Relaxed structures from a DFT study of a neutral Ge atom on Si's site in clean Si(001)-2×1, strained by +1.5% in its plane

They can include metastable forms and reference structures, such as a clean host or a free molecule. Learned potentials proposed many of the starting structures, and made any amorphous part.

A slab (GeH32Si223), relaxed in r2SCAN+rVV10 with the first 64 atoms held:
256
Lattice="15.6054 0 0 0 15.6054 0 0 0 30" pbc="T T F"
H 1.144 1.951 6
H 2.758 1.951 6
H 5.045 1.951 6
H 6.659 1.951 6
H 8.946 1.951 6
H 10.56 1.951 6
H 12.848 1.951 6
H 14.462 1.951 6
H 1.144 5.852 6
H 2.758 5.852 6
H 5.045 5.852 6
H 6.659 5.852 6
H 8.946 5.852 6
H 10.56 5.852 6
H 12.848 5.852 6
H 14.462 5.852 6
H 1.144 9.753 6
H 2.758 9.753 6
H 5.045 9.753 6
H 6.659 9.753 6
H 8.946 9.753 6
H 10.56 9.753 6
H 12.848 9.753 6
H 14.462 9.753 6
H 1.144 13.655 6
H 2.758 13.655 6
H 5.045 13.655 6
H 6.659 13.655 6
H 8.946 13.655 6
H 10.56 13.655 6
H 12.848 13.655 6
H 14.462 13.655 6
Si 0 1.951 6.955
Si 3.901 1.951 6.955
Si 7.803 1.951 6.955
Si 11.704 1.951 6.955
Si 0 5.852 6.955
Si 3.901 5.852 6.955
Si 7.803 5.852 6.955
Si 11.704 5.852 6.955
Si 0 9.753 6.955
Si 3.901 9.753 6.955
Si 7.803 9.753 6.955
Si 11.704 9.753 6.955
Si 0 13.655 6.955
Si 3.901 13.655 6.955
Si 7.803 13.655 6.955
Si 11.704 13.655 6.955
Si 0 0 8.3
Si 3.901 0 8.3
Si 7.803 0 8.3
Si 11.704 0 8.3
Si 0 3.901 8.3
Si 3.901 3.901 8.3
Si 7.803 3.901 8.3
Si 11.704 3.901 8.3
Si 0 7.803 8.3
Si 3.901 7.803 8.3
Si 7.803 7.803 8.3
Si 11.704 7.803 8.3
Si 0 11.704 8.3
Si 3.901 11.704 8.3
Si 7.803 11.704 8.3
Si 11.704 11.704 8.3
Si 1.951 0 9.639
Si 5.852 0 9.646
Si 9.754 0 9.638
Si 13.655 0 9.646
Si 1.95 3.901 9.639
Si 5.852 3.901 9.646
Si 9.753 3.901 9.639
Si 13.655 3.901 9.646
Si 1.951 7.803 9.639
Si 5.852 7.803 9.646
Si 9.754 7.803 9.639
Si 13.655 7.803 9.646
Si 1.95 11.704 9.639
Si 5.852 11.704 9.646
Si 9.753 11.704 9.639
Si 13.654 11.704 9.646
Si 1.951 1.951 10.979
Si 5.852 1.951 10.993
Si 9.753 1.951 10.978
Si 13.655 1.951 10.993
Si 1.951 5.852 10.978
Si 5.852 5.852 10.993
Si 9.753 5.852 10.978
Si 13.654 5.852 10.993
Si 1.951 9.753 10.979
Si 5.852 9.753 10.993
Si 9.753 9.753 10.978
Si 13.655 9.753 10.993
Si 1.951 13.655 10.979
Si 5.852 13.655 10.993
Si 9.753 13.655 10.978
Si 13.654 13.655 10.993
Si 0.008 1.95 12.329
Si 3.893 1.951 12.329
Si 7.811 1.95 12.329
Si 11.695 1.951 12.329
Si 0.008 5.852 12.329
Si 3.893 5.852 12.329
Si 7.811 5.852 12.329
Si 11.695 5.852 12.329
Si 0.008 9.753 12.329
Si 3.893 9.754 12.329
Si 7.811 9.753 12.329
Si 11.695 9.754 12.329
Si 0.008 13.655 12.328
Si 3.893 13.655 12.329
Si 7.811 13.655 12.329
Si 11.695 13.655 12.329
Si 0.008 -0.001 13.673
Si 3.886 0 13.672
Si 7.811 0 13.674
Si 11.687 0 13.672
Si 0.016 3.901 13.672
Si 3.893 3.902 13.674
Si 7.819 3.901 13.672
Si 11.695 3.902 13.673
Si 0.008 7.802 13.673
Si 3.885 7.803 13.672
Si 7.811 7.802 13.674
Si 11.687 7.803 13.672
Si 0.016 11.704 13.671
Si 3.893 11.704 13.674
Si 7.819 11.704 13.672
Si 11.695 11.704 13.673
Si 1.946 -0.001 15.043
Si 5.847 0 14.99
Si 9.749 0 15.044
Si 13.649 0 14.988
Si 1.954 3.901 15.043
Si 5.858 3.901 14.989
Si 9.757 3.901 15.044
Si 13.66 3.901 14.989
Si 1.946 7.803 15.043
Si 5.846 7.802 14.989
Si 9.749 7.802 15.044
Si 13.648 7.802 14.989
Si 1.954 11.704 15.043
Si 5.859 11.704 14.989
Si 9.757 11.704 15.044
Si 13.66 11.704 14.988
Si 5.853 1.951 16.322
Si 13.655 1.95 16.32
Si 5.852 5.852 16.322
Si 13.654 5.852 16.321
Si 5.852 9.753 16.322
Si 13.654 9.754 16.32
Si 5.853 13.655 16.322
Si 13.655 13.655 16.32
Si 1.95 1.95 16.397
Si 9.753 1.951 16.4
Si 1.95 5.852 16.399
Si 9.753 5.852 16.401
Si 1.949 9.754 16.397
Si 9.753 9.753 16.4
Si 1.952 13.654 16.399
Si 9.754 13.655 16.4
Si 3.941 1.95 17.701
Si 15.564 1.949 17.703
Si 7.762 1.952 17.706
Si 11.746 1.951 17.704
Si 3.942 5.85 17.703
Si 7.761 5.853 17.705
Si 11.745 5.85 17.705
Si 15.563 5.853 17.703
Si 3.941 9.756 17.701
Si 7.761 9.752 17.706
Si 11.746 9.754 17.703
Si 15.563 9.753 17.703
Si 3.944 13.653 17.704
Si 7.762 13.657 17.706
Si 11.746 13.653 17.704
Si 15.565 13.655 17.702
Si 3.988 0 19.044
Si 11.791 0 19.043
Si 15.575 -0.001 19.049
Si 3.931 3.898 19.047
Si 7.718 3.903 19.049
Si 15.519 3.901 19.043
Si 3.982 7.805 19.04
Si 11.789 7.803 19.045
Si 15.57 7.803 19.049
Si 7.718 11.704 19.045
Si 11.738 11.704 19.05
Si 15.522 11.704 19.043
Si 7.771 0.002 19.052
Si 11.737 3.9 19.052
Si 7.769 7.802 19.053
Si 3.934 11.704 19.051
Si 1.988 -0.001 20.263
Si 9.792 0.003 20.264
Si 1.913 3.899 20.262
Si 9.72 3.903 20.269
Si 1.983 7.804 20.261
Si 9.79 7.803 20.266
Si 1.915 11.704 20.264
Si 9.719 11.704 20.263
Si 5.882 0.002 20.514
Si 5.817 3.897 20.511
Si 13.626 3.9 20.514
Si 5.874 7.808 20.509
Si 13.683 7.802 20.514
Si 5.823 11.704 20.514
Si 13.628 11.703 20.511
Si 13.687 15.603 20.511
Si 1.953 1.949 21.577
Si 9.758 1.952 21.583
Si 1.94 5.852 21.572
Si 9.768 5.854 21.577
Si 1.951 9.753 21.577
Si 9.756 9.755 21.58
Si 1.953 13.654 21.578
Si 9.756 13.656 21.576
Si 13.66 1.947 21.902
Si 5.854 1.951 21.91
Si 5.81 5.855 21.887
Si 13.652 5.85 21.908
Si 5.852 9.753 21.908
Si 13.657 9.754 21.904
Si 5.853 13.656 21.905
Si 13.658 13.653 21.904
Si 3.78 1.848 23.119
Si 11.593 1.843 23.118
Si 0.125 2.049 23.116
Si 7.93 2.044 23.124
Si 0.118 5.747 23.117
Si 3.759 5.957 23.115
Si 11.583 5.952 23.123
Si 3.778 9.65 23.118
Si 11.587 9.65 23.12
Si 0.123 9.855 23.116
Si 7.927 9.866 23.12
Si 0.125 13.549 23.117
Si 7.927 13.553 23.115
Si 3.781 13.758 23.119
Si 11.585 13.755 23.114
Ge 7.893 5.754 23.151
Si 2.892 3.899 23.844
Si 10.713 3.89 23.849
Si 1 7.801 23.844
Si 2.9 11.704 23.843
Si 10.706 11.703 23.843
Si 1.004 15.602 23.845
Si 8.809 15.599 23.843
Si 8.819 7.832 23.872
Si 3.229 0 24.533
Si 0.668 3.898 24.532
Si 3.223 7.803 24.535
Si 11.05 7.806 24.544
Si 0.677 11.702 24.531
Si 8.481 11.712 24.531
Si 11.034 15.601 24.531
Si 8.496 3.861 24.575

A slab (GeH32Si223), relaxed in r2SCAN+rVV10 with the first 64 atoms held:
256
Lattice="15.6054 0 0 0 15.6054 0 0 0 30" pbc="T T F"
H 1.144 1.951 6
H 2.758 1.951 6
H 5.045 1.951 6
H 6.659 1.951 6
H 8.946 1.951 6
H 10.56 1.951 6
H 12.848 1.951 6
H 14.462 1.951 6
H 1.144 5.852 6
H 2.758 5.852 6
H 5.045 5.852 6
H 6.659 5.852 6
H 8.946 5.852 6
H 10.56 5.852 6
H 12.848 5.852 6
H 14.462 5.852 6
H 1.144 9.753 6
H 2.758 9.753 6
H 5.045 9.753 6
H 6.659 9.753 6
H 8.946 9.753 6
H 10.56 9.753 6
H 12.848 9.753 6
H 14.462 9.753 6
H 1.144 13.655 6
H 2.758 13.655 6
H 5.045 13.655 6
H 6.659 13.655 6
H 8.946 13.655 6
H 10.56 13.655 6
H 12.848 13.655 6
H 14.462 13.655 6
Si 0 1.951 6.955
Si 3.901 1.951 6.955
Si 7.803 1.951 6.955
Si 11.704 1.951 6.955
Si 0 5.852 6.955
Si 3.901 5.852 6.955
Si 7.803 5.852 6.955
Si 11.704 5.852 6.955
Si 0 9.753 6.955
Si 3.901 9.753 6.955
Si 7.803 9.753 6.955
Si 11.704 9.753 6.955
Si 0 13.655 6.955
Si 3.901 13.655 6.955
Si 7.803 13.655 6.955
Si 11.704 13.655 6.955
Si 0 0 8.3
Si 3.901 0 8.3
Si 7.803 0 8.3
Si 11.704 0 8.3
Si 0 3.901 8.3
Si 3.901 3.901 8.3
Si 7.803 3.901 8.3
Si 11.704 3.901 8.3
Si 0 7.803 8.3
Si 3.901 7.803 8.3
Si 7.803 7.803 8.3
Si 11.704 7.803 8.3
Si 0 11.704 8.3
Si 3.901 11.704 8.3
Si 7.803 11.704 8.3
Si 11.704 11.704 8.3
Si 1.951 0 9.639
Si 5.852 0 9.646
Si 9.754 0 9.638
Si 13.655 0 9.646
Si 1.95 3.901 9.639
Si 5.852 3.901 9.646
Si 9.753 3.901 9.639
Si 13.655 3.901 9.647
Si 1.951 7.802 9.639
Si 5.852 7.802 9.646
Si 9.754 7.802 9.639
Si 13.655 7.802 9.646
Si 1.951 11.704 9.639
Si 5.852 11.704 9.646
Si 9.753 11.704 9.639
Si 13.654 11.704 9.646
Si 1.951 1.951 10.979
Si 5.853 1.951 10.993
Si 9.754 1.951 10.979
Si 13.655 1.951 10.993
Si 1.951 5.852 10.979
Si 5.853 5.852 10.993
Si 9.754 5.852 10.979
Si 13.655 5.852 10.993
Si 1.95 9.753 10.979
Si 5.852 9.753 10.992
Si 9.753 9.753 10.978
Si 13.654 9.753 10.992
Si 1.951 13.655 10.978
Si 5.852 13.655 10.992
Si 9.753 13.655 10.978
Si 13.654 13.655 10.992
Si 0.008 1.95 12.33
Si 3.894 1.952 12.329
Si 7.812 1.95 12.329
Si 11.696 1.951 12.33
Si 0.008 5.852 12.33
Si 3.893 5.852 12.329
Si 7.812 5.852 12.329
Si 11.696 5.852 12.33
Si 0.008 9.753 12.329
Si 3.893 9.753 12.328
Si 7.811 9.752 12.329
Si 11.695 9.754 12.329
Si 0.008 13.655 12.328
Si 3.893 13.656 12.329
Si 7.811 13.655 12.329
Si 11.695 13.655 12.329
Si 0.009 -0.001 13.673
Si 3.887 0.001 13.673
Si 7.812 0 13.674
Si 11.688 0 13.672
Si 0.015 3.901 13.674
Si 3.894 3.902 13.674
Si 7.82 3.901 13.673
Si 11.696 3.902 13.675
Si 0.009 7.803 13.674
Si 3.887 7.802 13.672
Si 7.812 7.802 13.674
Si 11.688 7.803 13.672
Si 0.012 11.704 13.671
Si 3.89 11.704 13.671
Si 7.818 11.704 13.671
Si 11.694 11.704 13.673
Si 1.948 -0.001 15.042
Si 5.849 0.001 14.991
Si 9.75 0 15.045
Si 13.65 -0.001 14.989
Si 1.955 3.901 15.043
Si 5.859 3.901 14.99
Si 9.758 3.901 15.045
Si 13.66 3.901 14.992
Si 1.948 7.803 15.043
Si 5.848 7.802 14.991
Si 9.75 7.803 15.045
Si 13.649 7.803 14.989
Si 1.951 11.704 15.04
Si 5.855 11.704 14.984
Si 9.756 11.704 15.043
Si 13.657 11.704 14.99
Si 13.656 1.948 16.322
Si 5.858 1.953 16.325
Si 5.858 5.85 16.324
Si 13.655 5.854 16.323
Si 5.85 9.756 16.318
Si 13.65 9.753 16.323
Si 5.85 13.652 16.318
Si 13.651 13.655 16.323
Si 1.952 1.949 16.397
Si 9.757 1.951 16.401
Si 1.952 5.852 16.398
Si 9.758 5.852 16.401
Si 1.947 9.755 16.396
Si 9.752 9.754 16.4
Si 1.949 13.654 16.397
Si 9.752 13.654 16.399
Si 3.944 1.949 17.701
Si 11.748 1.95 17.706
Si 15.567 1.949 17.703
Si 7.769 1.952 17.71
Si 3.945 5.851 17.702
Si 7.768 5.853 17.709
Si 11.748 5.853 17.708
Si 15.566 5.854 17.703
Si 3.939 9.76 17.698
Si 7.758 9.756 17.701
Si 11.741 9.752 17.708
Si 15.562 9.751 17.702
Si 3.941 13.648 17.7
Si 7.758 13.652 17.7
Si 11.741 13.655 17.708
Si 15.563 13.658 17.702
Si 15.567 0 19.05
Si 3.936 3.899 19.046
Si 11.752 3.901 19.048
Si 15.525 3.901 19.042
Si 3.976 7.81 19.034
Si 7.767 7.809 19.047
Si 7.719 11.704 19.046
Si 15.524 11.705 19.039
Si 3.98 15.6 19.037
Si 7.767 15.599 19.045
Si 11.779 0 19.053
Si 7.743 3.904 19.057
Si 11.778 7.803 19.055
Si 15.564 7.803 19.05
Si 3.936 11.703 19.054
Si 11.734 11.704 19.053
Si 1.919 3.9 20.263
Si 9.749 3.904 20.283
Si 1.98 7.805 20.258
Si 9.773 7.814 20.278
Si 1.915 11.704 20.264
Si 9.715 11.704 20.269
Si 1.983 15.603 20.26
Si 9.773 15.594 20.274
Si 13.68 0.003 20.516
Si 5.832 3.898 20.502
Si 13.638 3.902 20.514
Si 5.87 7.818 20.496
Si 13.678 7.798 20.52
Si 5.827 11.702 20.519
Si 13.631 11.704 20.505
Si 5.876 15.592 20.499
Si 1.953 1.947 21.574
Si 9.812 1.943 21.583
Si 1.943 5.855 21.572
Si 9.821 5.86 21.584
Si 1.952 9.752 21.577
Si 9.757 9.762 21.591
Si 9.754 13.647 21.589
Si 1.952 13.655 21.577
Si 5.834 1.94 21.881
Si 13.65 1.952 21.909
Si 13.648 5.849 21.914
Si 5.796 5.862 21.863
Si 5.857 9.751 21.915
Si 13.663 9.759 21.896
Si 5.856 13.654 21.912
Si 13.662 13.65 21.897
Si 3.777 1.841 23.117
Si 7.912 1.916 23.077
Si 11.587 1.93 23.135
Si 0.122 2.05 23.11
Si 0.118 5.749 23.112
Ge 7.876 5.876 23.124
Si 11.586 5.872 23.141
Si 3.76 5.964 23.114
Si 3.778 9.649 23.119
Si 11.6 9.664 23.117
Si 0.124 9.854 23.116
Si 7.929 9.883 23.14
Si 7.927 13.532 23.137
Si 0.123 13.552 23.117
Si 11.597 13.744 23.114
Si 3.779 13.758 23.118
Si 1.002 0 23.844
Si 2.905 3.9 23.838
Si 8.953 3.871 23.818
Si 0.999 7.8 23.846
Si 2.902 11.704 23.844
Si 10.711 11.704 23.848
Si 8.897 15.537 23.825
Si 8.909 7.891 23.852
Si 11.147 3.897 24.412
Si 11.1 0.013 24.493
Si 0.683 3.899 24.517
Si 3.225 7.806 24.541
Si 11.116 7.792 24.506
Si 0.678 11.702 24.527
Si 3.228 15.602 24.537
Si 8.485 11.709 24.562
